transition-state theory on HSE06-D3(BJ)//r²SCAN+rVV10 with a CCSD(T) cluster correction gives the reaction SnCl2(g) → SnCl2* (addition to dangling bonds; the Sn atom bridges the two sites) at two bonded surface atoms (bare Si and bare Si) on otherwise H-passivated Si(110) surface (surface supercell of 1.25 nm²) (remark: r2SCAN+rVV10 missed its lab check on barriers; a barrierless path may exist; a lower path may exist) a base-10 logarithm of the per-site rate (s⁻¹, per free site) of barrier crossing from the gas at 1 Torr and 800 °C of 4.3, a base-10 logarithm of the per-site rate (s⁻¹, per free site) of barrier crossing from the gas at 1 Torr and 1000 °C of 3.9, a lg(k/s⁻¹), adsorbed state → TS, at 400 °C of 10.8, a lg(k/s⁻¹), adsorbed state → TS, at 600 °C of 11.2, a lg(k/s⁻¹), adsorbed state → TS, at 800 °C of 11.4 and a lg(k/s⁻¹), adsorbed state → TS, at 1000 °C of 11.6.
transition-state theory on HSE06-D3(BJ)//r²SCAN+rVV10 with a CCSD(T) cluster correction gives the etch step (*O)3SiF + CHF3(g) → (*O)2SiF2 + *OCHF2 (CHF3 breaking the Si-O back bond) on amorphous SiO2 with 4.1 OH per nm² (at the Si that starts bonded to F at 1.58, O at 1.60, O at 1.61 and O at 1.63 Å, whose 1.63 Å bond breaks, 1.45 nm² cell) (remark: r2SCAN+rVV10 missed its lab check on barriers; one patch of a glass that a learned potential made; one site of one small amorphous model; the reference surface relaxed to a lower form; the saddle may be that of another motion; the surface is metastable, as it has a lower form) a log10 reaction rate (s⁻¹ per free site, from gas, 1 Torr, 25 °C) of -35.6, a log10 reaction rate (s⁻¹ per free site, from gas, 1 Torr, 250 °C) of -19.7, a log10 reaction rate (s⁻¹ per free site, from gas, 1 Torr, 600 °C) of -11.0, a log₁₀[k(25 °C)/s⁻¹] for reaction from the adsorbed complex of -29.1, a log₁₀[k(250 °C)/s⁻¹] for reaction from the adsorbed complex of -11.5 and a log₁₀[k(600 °C)/s⁻¹] for reaction from the adsorbed complex of -2.1.